Calculated properties

According to r2SCAN-D4//ωB97X-D3(BJ), O⁻ formation from gaseous IrO2Cl by electron-induced ion-pair dissociation, leaving IrOCl⁺ (remark: not checked against measurements) has a thermodynamic threshold energy at 0 K of 13.69 eV.
At the PBE0-D3(BJ)//ωB97X-D3(BJ) level, the gas-phase dissociative electron attachment e⁻ + GeH3(iPr) → GeH2(iPr) + H⁻ (remark: not checked against measurements) shows a thermodynamic threshold energy at 0 K of 2.87 eV.
According to ωB97M-V//ωB97X-D3(BJ), the gas-phase dissociative ionization e⁻ + GaMe2(dmae) → GaMe(dmae) + CH3⁺ + 2 e⁻ (dmae: 2-dimethylaminoethoxo) (remark: not checked against measurements) has a thermodynamic threshold energy at 0 K of 13.06 eV.
At the B2GP-PLYP-D3(BJ)//ωB97X-D3(BJ) level, the gas-phase electron-impact reaction e + RuH2(CO) → RuH2⁺ + CO + 2e with rearrangement of the cation (remark: not checked against measurements) shows a thermodynamic threshold energy at 0 K of 10.07 eV.
At the CCSD(T)//ωB97X-D3(BJ) level, F⁻ production by DEA to gas-phase TiF3(OH) with TiF2(OH) as the neutral fragment (remark: not checked against measurements) shows a thermodynamic threshold energy at 0 K of 2.43 eV.
At the r2SCAN-D4//ωB97X-D3(BJ) level, the gas-phase EI fragmentation ReO2Cl3 + e⁻ → [ReO2Cl2]⁺ + Cl + 2e⁻ (remark: not checked against measurements) shows a thermodynamic threshold energy at 0 K of 10.82 eV.
According to ωB97M-V//ωB97X-D3(BJ), dissociative electron ionisation of an isolated WH5 molecule giving neutral WH4, H⁺ and 2 outgoing electrons (remark: not checked against measurements) has a thermodynamic threshold energy at 0 K of 15.73 eV.
According to PBE0-D3(BJ)//ωB97X-D3(BJ), the gas-phase dissociative ionization e⁻ + SiH3(iPr-amd) → SiH2(iPr-amd)⁺ + H + 2 e⁻ (iPr-amd: N,N'-diisopropylacetamidinato) (remark: not checked against measurements) has a thermodynamic threshold energy at 0 K of 7.79 eV.
At the r2SCAN-D4//ωB97X-D3(BJ) level, the gas-phase dissociative ionization e⁻ + Mo(PhEt)(CO)3 → Mo(CO)3 + PhEt⁺ + 2 e⁻ (PhEt: ethylbenzene) (remark: not checked against measurements) shows a thermodynamic threshold energy at 0 K of 11.07 eV.
According to r2SCAN-D4//ωB97X-D3(BJ), the gas-phase dissociative ionization e⁻ + Hf(MeCp)Me → HfMe⁺ + MeCp + 2 e⁻ (remark: not checked against measurements) has a thermodynamic threshold energy at 0 K of 10.59 eV.
At the ωB97M-V//ωB97X-D3(BJ) level, the gas-phase dissociative electron attachment e⁻ + PdOCl → PdO⁻ + Cl (remark: not checked against measurements) shows a thermodynamic threshold energy at 0 K of 1.45 eV.
According to ωB97M-V//ωB97X-D3(BJ), the gas-phase dissociative electron attachment e⁻ + AlH2(hmds) → AlH2⁻ + hmds (hmds: bis(trimethylsilyl)amido) (remark: not checked against measurements) has a thermodynamic threshold energy at 0 K of 3.74 eV.
According to PBE0-D3(BJ)//ωB97X-D3(BJ), the gas-phase dissociative ionization e⁻ + OsOCl3 → OsOCl2 + Cl⁺ + 2 e⁻ (remark: not checked against measurements) has a thermodynamic threshold energy at 0 K of 15.65 eV.
According to ωB97M-V//ωB97X-D3(BJ), ion-pair production in the gas phase (e + WCl(NH2) → WCl⁺ + NH2⁻ + e) (remark: not checked against measurements; a ground state's spin is unsure) has a thermodynamic threshold energy at 0 K of 11.43 eV.
According to B2GP-PLYP-D3(BJ)//ωB97X-D3(BJ), the gas-phase dissociative ionization e⁻ + GeH2Et2 → GeH2Et⁺ + C2H5 + 2 e⁻ (remark: not checked against measurements) has a thermodynamic threshold energy at 0 K of 10.29 eV.
According to ωB97M-V//ωB97X-D3(BJ), O⁻ formation from gaseous CrOCl2 by electron-induced ion-pair dissociation, leaving CrCl2⁺ (remark: not checked against measurements; unsure, as CCSD(T) disagrees) has a thermodynamic threshold energy at 0 K of 12.72 eV.
At the ωB97M-V//ωB97X-D3(BJ) level, the electron-induced fragmentation of gas-phase HfF into F⁺, a neutral hafnium atom and 2 outgoing electrons (remark: not checked against measurements; an atom's spin-orbit lowering may be too small) shows a thermodynamic threshold energy at 0 K of 24.30 eV.
According to r2SCAN-D4//ωB97X-D3(BJ), the gas-phase ion-pair formation e⁻ + Cu(acac)(NH3) → Cu(NH3)⁺ + acac⁻ + e⁻ (acac: acetylacetonato) (remark: not checked against measurements) has a thermodynamic threshold energy at 0 K of 7.44 eV.
At the r2SCAN-D4//ωB97X-D3(BJ) level, the gas-phase dissociative electron attachment e⁻ + PMe2(OSiMe3) → PMe(OSiMe3)⁻ + CH3 (remark: not checked against measurements) shows a thermodynamic threshold energy at 0 K of 2.31 eV.
At the ωB97M-V//ωB97X-D3(BJ) level, the gas-phase dissociative ionization e⁻ + n-C3F7OCH3 → CH3OCFCF2CF3⁺ + F + 2 e⁻ (parent molecule: heptafluoropropyl methyl ether) shows a thermodynamic threshold energy at 0 K of 12.54 eV.
According to B2GP-PLYP-D3(BJ)//ωB97X-D3(BJ), Cl⁻ formation from gaseous SiFClI2 by electron-induced ion-pair dissociation, leaving SiFI2⁺ (remark: not checked against measurements) has a thermodynamic threshold energy at 0 K of 8.46 eV.
At the r2SCAN-D4//ωB97X-D3(BJ) level, the gas-phase dissociative ionization e⁻ + ScCl3(SMe2) → ScCl3⁺ + Me2S + 2 e⁻ (remark: not checked against measurements) shows a thermodynamic threshold energy at 0 K of 12.01 eV.
At the B2GP-PLYP-D3(BJ)//ωB97X-D3(BJ) level, Cl⁻ production by DEA to gas-phase Si3Cl8 with SiCl3SiClSiCl3 as the neutral fragment (parent molecule: octachlorotrisilane) (remark: not checked against measurements) shows a thermodynamic threshold energy at 0 K of 0.91 eV.
At the CCSD(T)//ωB97X-D3(BJ) level, the gas-phase dissociative electron attachment e⁻ + pyrrolidine → NC4H8⁻ + H (remark: not checked against measurements) shows a thermodynamic threshold energy at 0 K of 3.25 eV.